First-principles data

[PW91] MnRh (Pm-3m), (110) surface, 12.7 Å film (remark: doubtful: it includes the strain energy of another functional's geometry): surface energy γ = 2.10 J m⁻²
[DFT (LDA)] Ga2AlAs3 (P3m1), (11-20) surface, 8.1 Å film (remark: doubtful: it includes the strain energy of another functional's geometry): surface energy γ = 0.82 J m⁻²
[LAK] cubic boron monoarsenide(110) surface, 11.8 Å slab (remark: doubtful: it includes the strain energy of another functional's geometry): surface energy γ = 1.60 J m⁻²
[DFT-r2SCAN] ilmenite-type magnesium metagermanate(0001) surface, 9.2 Å slab (remark: doubtful: it includes the strain energy of another functional's geometry): surface energy γ = 1.15 J m⁻²
[DFT-r2SCAN] AlB2-type CaGa2(11-20) surface (P6/mmm, #191), 4.3 Å slab (remark: doubtful: it includes the strain energy of another functional's geometry): surface energy γ = 1.03 J m⁻²
[DFT-PBEsol] B2 caesium chloride(110) surface, 11.5 Å slab: surface energy γ = 0.17 J m⁻²
[DFT-r2SCAN] NbSi3C4 (R3m), (11-20) surface, 4.7 Å film: surface energy γ = 2.43 J m⁻²
[PET-OMat-S (machine-learned potential)] B4 magnesium monoxide(11-20) surface, 13.2 Å slab: surface energy γ = 1.35 J m⁻²; vs expt.: MgO (Fm-3m): mean surface energy = 1 J/m² (298 K, in vacuum)
[DFT-PBE] ordered Ta0.5Nb0.5As0.5P0.5(010) surface (Imm2, #44), 3.4 Å slab: surface energy γ = 1.77 J m⁻²
[DFT-r2SCAN] NiCu2(110) surface (Fm-3m, #225), 7.5 Å slab: surface energy γ = 1.47 J m⁻²
[DFT-PBEsol] scheelite-type yttrium vanadate(001) surface, 5.6 Å slab: surface energy γ = 0.74 J m⁻²
[PET-OMat-S (machine-learned potential)] chalcopyrite copper indium selenide(110) surface, 4.1 Å slab: surface energy γ = 0.28 J m⁻²
[DFT-r2SCAN] ThPt2Si2(100) surface (P4/nmm, #129), 6.4 Å slab: surface energy γ = 1.57 J m⁻²
[DFT-r2SCAN] B2 CoTi (Pm-3m), (110) surface, 16.9 Å film (remark: doubtful: it includes the strain energy of another functional's geometry): surface energy γ = 2.27 J m⁻²
[DFT-PBEsol] chalcopyrite AgInSe2 (I-42d), (110) surface, 8.8 Å film (remark: doubtful: it includes the strain energy of another functional's geometry): surface energy γ = 0.37 J m⁻²
[SevenNet-0+D3(BJ) (machine-learned potential)] Li4WO4 (I4/m), (101) surface, 11.6 Å film: surface energy γ = 0.69 J m⁻²
[DFT-PBE] CaV2O6 (C2/m), (010) surface, 7.3 Å film: surface energy γ = 0.40 J m⁻²
[DFT-PBEsol] SrScSn2Si2(010) surface (Amm2, #38), 4.2 Å slab: surface energy γ = 0.66 J m⁻²
[DFT-PBEsol] Cd2Zn2S3Te (P3m1), (11-20) surface, 10.1 Å film: surface energy γ = 0.17 J m⁻²
[DFT-PBEsol] rocksalt yttrium(III) nitride(001) surface, 4.9 Å slab: surface energy γ = 1.09 J m⁻²
[DFT (LDA)] Ag2PdSn(100) surface (Pmmn, #59), 9.3 Å slab: surface energy γ = 1.06 J m⁻²
[PET-OMAD-S (machine-learned potential)] SrAl2Si2(11-20) surface (P-3m1, #164), 4.2 Å slab: surface energy γ = 0.87 J m⁻²
[DFT-PBE] YGa3(0001) surface (P63/mmc, #194), 9.0 Å slab (remark: doubtful: it includes the strain energy of another functional's geometry): surface energy γ = 0.96 J m⁻²
[DFT-r2SCAN] half-Heusler titanium cobalt antimonide(110) surface, 12.5 Å slab: surface energy γ = 1.91 J m⁻²
[DFT-r2SCAN] CuPt-ordered GaP0.5As0.5(11-20) surface (R3m, #160), 7.8 Å slab: surface energy γ = 0.78 J m⁻²
[EAM (force field)] CuAl3 (Pm-3m), (111) surface, 4.5 Å film: surface energy γ = 1.06 J m⁻²
[PET-OMat-S (machine-learned potential)] NaI (Fm-3m), (110) surface, 11.3 Å film: surface energy γ = 0.18 J m⁻²
[DFT-PBEsol] ordered Cd0.5Zn0.5S0.5Se0.5(11-20) surface (R3m, #160), 10.0 Å slab: surface energy γ = 0.29 J m⁻²
[DFT-PBE] In2CO(11-20) surface (R3m, #160), 7.4 Å slab: surface energy γ = 0.87 J m⁻²
[MEAM (force field)] FePd (R-3m), (11-20) surface, 4.0 Å film: surface energy γ = 2.00 J m⁻²
[DFT-PBE] ordered Hg0.5Zn0.5S0.5Se0.5(11-20) surface (P3m1, #156), 4.0 Å slab (remark: doubtful: it includes the strain energy of another functional's geometry): surface energy γ = 0.15 J m⁻²
[MACE-MPA-0 (machine-learned potential)] Na2LiGaAs2 (Cmce), (110) surface, 4.6 Å film: surface energy γ = 0.51 J m⁻²